Simulation summary

When ZrNbAl4 in F-43m is calculated with r2SCAN+SOC, the density of states within about 0.4 eV of the Fermi level is 0.395 states/eV per atom.
We ran DFT (LDA) on monoclinic SrP3 in #12 and found that its volume is 21 Å³/atom.
When the tetragonal Cs2NbSeCl5 (100) surface in #107 (7.3 Å film) is calculated with GAM, the surface energy is 0.1 J/m2.
We ran DFT-PBEsol on a (11-20)-oriented slab of Co3Cu (about 7 Å thick ({110} on the underlying cubic axes)) and found that its magnetic moment is 1.2 μB/atom.
We ran HSEsol on the tetragonal Sc3BiTe2 (110) surface in #139 (8.8 Å film) and found that its calculated band gap is 0.0 eV.
When Au5Zn4Al in P4/mmm is calculated with PET-MAD-S 1.6 (machine-learned potential) (remark: doubtful: it relaxed to a cell whose proportions differ from the given one's by over 8%), the formation energy is -0.2 eV/atom.
We ran DFT-HSE06 on a neutral vacancy on the zinc sublattice (VZn) (site 1 of 2) in orthorhombic Ca5Zn2Sb in #69 (32-atom cell) and found that its density of states within about 0.4 eV of the Fermi level is 0.685 states/eV per atom.
When the rhombohedral Cd4HgSTe4 (11-20) surface in #160 (4.5 Å film) is calculated with DFT-PBEsol, the calculated smallest direct gap is 1.839 eV.